DFT results

Crystal, Space group, Case, Method, Remark, Result
Rh, Fm-3m, Sc on Rh's site at the coherent twin boundary on (111), DFT-r2SCAN, this method missed its lab check, Δγ per 1% of sites (dilute random solution estimate) -8.4 mJ/m²
"wurtzite GaN doped with Ti (12.5% of cation sites), charge-compensated by cation vacancies (4.17% of cation sites)", -, "stress-free, one quasi-random Ga40Ti6N48 cell", DFT-r2SCAN, the same calculation in HSE06 missed its lab check, theoretical bandgap (counting any defect levels) 1.9 eV
cyclo[C(CH3)CH2CH2CH2CH2] adsorbed on Ir(111), -, -, rev-vdW-DF2, this method missed its lab check, formation energy referenced to gas-phase CH4 and H2 3.74 eV
I41/amd TiO2 (anatase) as a freestanding (101) slab 4 cation layers thick, -, "2×1 cell, with 4 HF taken up on each face per 39 Å² cell", r²SCAN+rVV10, not checked against measurements; some molecules are loosely bound and turn easily; sensitive to the arrangement of H, average cation Bader charge in cation layer 1 (counted from the surface with the higher vacuum level) 2.39 e; average cation Bader charge in cation layer 2 (counted from the surface with the higher vacuum level) 2.36 e; average cation Bader charge in cation layer 3 (counted from the surface with the higher vacuum level) 2.36 e; average cation Bader charge in cation layer 4 (counted from the surface with the higher vacuum level) 2.37 e
Nb at the (530)[001] Σ17 symmetric tilt GB in bcc Mo, -, "substituting on the most compressed Mo site, one solute atom per 0.87 nm²", DFT-r2SCAN, this method missed its lab check, segregation energy relative to a substitutional site in bulk Mo (negative = favorable segregation) 0.28 eV
organosilicate glass (SiCOH) with 25% of the bridging O atoms replaced by CH2 (Si32C16O48H32 supercell), -, "reaction Si-O + NH3 → Si-NH2 + H-O of one molecule with one Si-O bond, at one 1.62 Å bond picked for a low product, with the attacked Si bonded to 4 O, and the leaving O to 2 Si at an angle of 131° to the bond", r²SCAN+rVV10, the glass is a bond-switching model, "zero-point contribution to the precursor-state energy (referenced to the gas-phase molecule and pristine glass) 0.04 eV; zero-point energy (ZPE) contribution to the transition state energy, referenced to the isolated molecule and the empty glass 0.05 eV; zero-point energy correction to the reaction energy (relative to the free gas and the empty glass) 0.06 eV"
one additional H atom incorporated in an amorphous Ti37Al27C36 matrix, -, "in one cell, at the highest saddle of the easiest endless path, with nearby atoms Al 1.78, Ti 1.89, Ti 2.19 Å away", DFT-r2SCAN, a learned potential made the glass, Bader effective charge of H -0.82 e; approximate volume change per added H atom 1.8 Å3; greatest distance moved by a host atom (one of the aluminum atoms) 0.13 angstrom
"monoclinic (P21/c) Hf0.5Zr0.5O2 with La on 12.5% of the cation sites, Ge on 6.25% of the cation sites and compensating vacancies on 3.12% of the O sites", -, "stress-free, one quasi-random Hf13Zr13La4Ge2O62 cell", DFT-r2SCAN, not checked against measurements, energy above the polar orthorhombic phase (Pca2_1) 7.3 meV per formula unit
Re_5 on graphene, -, lowest heaped or upright form, r²SCAN+rVV10, -, "shortest intracluster Re–Re distance 2.25 angstrom; shortest distance to a surface C atom 2.24 angstrom; overall charge state of the cluster from Bader charge analysis 1.13 e; cluster-projected net spin moment, Hirshfeld scheme 0.0 μB; metal–support adhesion energy of the whole cluster, with the free cluster held in its adsorbed shape (positive if bound) 3.12 eV"
CNH* → NH* + C* on the Si-terminated (011) surface of MnP-type RhSi (b < a < c), -, -, rev-vdW-DF2, "this method missed its lab check; the barrier may be too low, as DFT didn't follow the whole path", "intrinsic activation energy of the surface step, from the adsorbed reactant 2.37 eV"
one Sr atom on free-standing graphene with a single C vacancy whose 3 rim atoms are replaced by N, -, at the transition state for passing through, r²SCAN+rVV10, -, "absolute out-of-plane displacement from the sheet mid-plane 0.22 angstrom; Sr Bader charge 1.53 e; Hirshfeld spin population of Sr, N↑ − N↓ 0.01 μB; net magnetic moment (spin) 1 μB; minimum Sr–C separation 2.26 angstrom; minimum Sr–N separation 2.28 angstrom"
gas-phase reaction [Y(OH)3]2 → 2 Y(OH)3, -, -, CCSD(T)//PBE0-D3(BJ), not checked against measurements, 298 K dissociation enthalpy 274.7 kJ/mol
Rh2Si, Pnma, "Si on the Rh site (Si_Rh), site of multiplicity 4 and symmetry .m., lowest such form found", RPBE + dilute-defect thermodynamics with r²SCAN vibrations, not checked against measurements, "log10 of the equilibrium defect concentration per lattice site at 400 °C in the stoichiometric crystal -16.8; log10 of the equilibrium defect site fraction (per lattice site) at 400 °C, 0.2 at.% Rh excess -24.1; log10 of the equilibrium defect site fraction (per lattice site) at 400 °C, 0.2 at.% Si excess -2.8"
"GaAs(110), with one OH on each top Ga and one H on each top As", -, "etch step *Ga + *OH + HF(g) → *Ga-F + H2O(g) (HF turning OH into H2O), 1.35 nm² cell", transition-state theory on HSE06-D3(BJ)//r²SCAN+rVV10, "not checked against measurements; the products lie above the transition state; the surface is metastable, as it has a lower form", log10 of the rate per empty site in s⁻¹ for gas-phase reactant at 1 Torr crossing the barrier at 600 °C 3.8; log10 of the rate constant (s⁻¹) from the adsorbed state at 25 °C 5.5; log10 of the rate constant (s⁻¹) from the adsorbed state at 250 °C 8.2; log10 of the rate constant (s⁻¹) from the adsorbed state at 600 °C 9.7
K2Hg7, P-3m1, r2SCAN structure, PBEsol + Boltzmann transport with a constant mean free path, the same calculation in r2SCAN missed its lab check, "initial slope dρ_H/dB of the ordinary Hall resistivity for B ∥ a at 295 K (negative if electron-like) -1.83 ×10⁻¹⁰ m³/C; ordinary Hall resistivity per unit field ρ_H/B at 295 K for weak B along c (negative for electron-like conduction) 3.16 ×10⁻¹⁰ m³/C; low-field ordinary Hall constant at 295 K, averaged over field directions (positive if hole-like) -0.164 ×10⁻¹⁰ m³/C"
the transition state of the gas-phase reaction WCl5 + Si(CH3)(OSiH3)3 → W(CH3)Cl4 + SiCl(OSiH3)3, -, doublet path; second reactant: a molecular model of a methyl; surface modeled: a low-k organosilicate, ωB97X-D3(BJ), -, magnitude of ν_imag 113 cm-1; sum of Hirshfeld charges on the atoms of the first reactant -0.15 e; total spin population on the atoms of the first reactant 0.99
Ruddlesden-Popper Sr4Ti3O10, -, "(001) film at +1% biaxial strain, space group Cmce, the ideal Ruddlesden-Popper cell's axes a ≤ b, single domain at 0 K and fixed strain", DFT (LDA), the same calculation in r2SCAN+rVV10 missed its lab check; functionals disagree on whether it's polar; one mode may be slightly unstable, "large-signal out-of-plane permittivity over ±1 MV/cm 32.6; P_ind normal to the film (E = 1 MV/cm) 2.80 μC/cm2; ESD (1 MV/cm, field normal to film) 1.40 J/cm³"
clean Si(001)-2×1, -, "gain peak (mostly the symmetric Si-H stretch of SiH2 bonded to two Ge) in the infrared difference spectrum (after less before, reacting groups only, field normal to the surface, 20 cm-1 line width) of the step SiH2(g) → SiH2* (at the two atoms of one dimer (bare Ge and bare Ge)), 2.4 nm² cell", r²SCAN+rVV10, "not checked against measurements; this method's intensities are noisy on Si and Ge, and weak ones by twofold or more; the product may have lower forms", IR intensity gained per cell (single-line equivalent at equal height) 44 km/mol
zinc-blende GeSi, F-43m, Sr on Si's site, DFT-HSE06, -, "shortest Sr–Ge bond length, q = -2 2.81 angstrom; off-center distance of the Sr dopant, charge state -2 1.19 angstrom"
N2 adsorbed on the Ni/Si termination of NiSi(111), -, -, RPBE//rev-vdW-DF2, the same calculation in rev-vdW-DF2 missed its lab check, E_ads (negative if bound) 0.59 eV; formation energy referenced to gas-phase NH3 and H2 2.20 eV
gas-phase dissociative electron attachment e⁻ + In(SiMe3)Cl2 → In(SiMe3)Cl + Cl⁻, -, -, r²SCAN-D4//ωB97X-D3(BJ), not checked against measurements, thermodynamic threshold (T = 0 K) 0.34 eV
the first intermediate in the aqueous cleavage of the Si-N bond of Si(OSiH3)2(NH2)-NHSiH3 (a cluster model of silicon oxynitride) by H3PO4, -, "3 further explicit waters, etchant at 1 mol/L, associative path; at this point: adduct", ωB97M-V/SMD//B3LYP-D4, -, bond order (Wiberg) of the Si–N linkage to the departing fragment 0.80; q_IAO(central Si) 1.80 e; net atomic charge of the leaving N from IAO population analysis -1.17 e
fragmentation of a free YS molecule into Y⁺ + S⁻ by inelastic electron scattering, -, -, B2GP-PLYP-D3(BJ)//ωB97X-D3(BJ), not checked against measurements; a ground state's spin is unsure, thermodynamic threshold (T = 0 K) 9.54 eV
β-silicon nitride, -, "O atom occupying a N lattice site (O_N), 2c (on the threefold axis) N site, charge -1", HSE06 (partly with r²SCAN force constants) + T-matrix, not checked against measurements; the defect's scattering is probably a little low; a weak resonance can come from the cell's size; this method makes the pure crystal's conductivity far too high, phonon frequency at the scattering resonance 5.4 THz
F occupying the oxygen site in a-InGaZnO4 cooled from the melt at 270 K/ps, -, "at an O site originally bonded to Ga at 1.88 Å, In at 2.08 Å, Zn at 2.28 Å, In at 2.36 Å, Fermi level at the conduction band minimum, against ½F2 and ½O2", DFT-r2SCAN, a learned potential made the glass; not checked against measurements; one site in one model, energy of formation for charge state +1 -0.98 eV
a-InGaZnO (In:Ga:Zn = 2:1:2), -, "Zn atom (bonded to 4 O; 2.88 Å from the defect) at an O vacancy holding two H (charge 0; as two H on metals; the missing O was bonded to 1 In, 1 Ga and 2 Zn; nearest metals Zn at 2.0 Å, Zn at 2.0 Å, Ga at 2.5 Å, In at 2.8 Å and Zn at 3.1 Å)", DFT-r2SCAN, such values missed their lab check; a learned potential made the glass; includes a lasting rearrangement of the glass, ⁶⁷Zn NQCC (C_Q) 8.3 MHz; asymmetry parameter of the nuclear quadrupole interaction 0.54
a-InGaZnO (In:Ga:Zn = 5:1:6), -, "Zn atom (bonded to 4 O; 3.83 Å from the defect) at interstitial H (charge +1; as a hydroxyl; nearest metals Zn at 2.5 Å, Zn at 2.6 Å, In at 2.7 Å, In at 3.0 Å and Zn at 3.3 Å)", HSE06 on r²SCAN geometries, such values missed their lab check; a learned potential made the glass, ⁶⁷Zn NQCC (C_Q) -24.7 MHz
reaction Ru(CH3C(O)CC(CH3)O)(acac)(CO)2* → Ru(acac)(CO)2* + CH3C(O)CC(CH3)O* on Al-terminated RuAl(100), -, acac: acetylacetonate, harmonic transition-state theory on optB88-vdW//rev-vdW-DF2, "the same calculation in rev-vdW-DF2 missed its lab check on barriers; a bond is so stretched that an adsorbate may be little more than its pieces; the barrier may be too low, as DFT didn't follow the whole path", log10 of the forward rate constant in s⁻¹ at 200 °C 8.2; log10 of the forward rate constant in s⁻¹ at 300 °C 9.1; log10 of the forward rate constant in s⁻¹ at 400 °C 9.7
free-standing (0001) film of 4 cation layers cut from hexagonal (P-3m1) La2O3, -, "indexed on a 3.9 × 3.9 × 6.1 Å cell, in-plane lattice relaxed, with areas as cut, bare", r²SCAN+rVV10, not checked against measurements, surface energy σ (mean of both faces) 0.9 J m⁻²; energy relative to the bulk hexagonal (P-3m1) phase 381.7 meV per cation; absolute vacuum-level difference between the two surfaces 0.01 eV
CH3CHCH(a) → CH3CCH(a) + H(a) on the Si-terminated (110) face of Mo3Si, -, -, rev-vdW-DF2, this method missed its lab check, "intrinsic activation energy of the surface step, from the adsorbed reactant 0.74 eV"
splitting of adsorbed CH3I into adsorbed CH3 and one iodine adatom on the silicon-terminated (10-11) plane of hexagonal MoSi2, -, -, harmonic transition-state theory on rev-vdW-DF2, this method missed its lab check on barriers; the surface itself rearranges, "log10 of the reverse rate constant in s⁻¹ at 300 °C, per site at unit coverages -7.5"
alpha-quartz germania, -, Al atom occupying a Ge lattice site (Al_Ge), DFT-HSE06, not checked against measurements, highest stable defect charge state 3 e; lowest stable defect charge state -1 e